We ran r2SCAN on Y3Mg3PdCuAl [P-6] and found that its real part of the dielectric function at 633 nm is -7.3 and its dielectric loss factor ε″ at 633 nm wavelength is 21. We ran r2SCAN+U on Cu3Ir4O12 [Im-3] and found that its real part of the dielectric function at 633 nm is 4.3 and its dielectric loss factor ε″ at 633 nm wavelength is 2.5. We ran r2SCAN on NiIrSn4 [P4/mmm] and found that its real part of the dielectric function at 633 nm is 2.0 and its dielectric loss factor ε″ at 633 nm wavelength is 20. When MgPd3 [Pmmn] is calculated with r2SCAN, the real part of the dielectric function at 633 nm is -4.2 and the dielectric loss factor ε″ at 633 nm wavelength is 20.